Simulation summary

The (101) surface of MgZrAg [P4/nmm] (12.6 Å film) was studied in PBEsol, where its surface energy σ equals 1.46 J m⁻².